DFT results

* amorphous In-Zn oxide (In:Zn = 1:2), Zn atom (bonded to 4 O; 2.76 Å from the defect) at an O vacancy holding one H (charge +1; as H on metal; the missing O was bonded to 1 In and 3 Zn; nearest metals Zn at 1.9 Å, Zn at 1.9 Å, In at 2.4 Å, Zn at 2.8 Å and In at 3.0 Å): DFT-r2SCAN (remark: such values missed their lab check; a learned potential made the glass; includes a lasting rearrangement of the glass) ⁶⁷Zn quadrupolar coupling constant C_Q 19.3 MHz, electric field gradient asymmetry parameter 0.26
* amorphous InGaZnO_x (In/Ga/Zn molar ratio 3/1/2), Zn atom (bonded to 4 O; 2.67 Å from the defect) at interstitial H (charge -1; as a hydroxyl; nearest metals In at 2.5 Å, In at 2.6 Å, Zn at 2.6 Å, Zn at 2.7 Å and Zn at 2.7 Å): DFT-r2SCAN (remark: such values missed their lab check; a learned potential made the glass; metals trap two of the electrons, and in HSE06 such forms are almost never as stable as charge +1; includes a lasting rearrangement of the glass) ⁶⁷Zn quadrupolar coupling constant C_Q -21.6 MHz, electric field gradient asymmetry parameter 0.77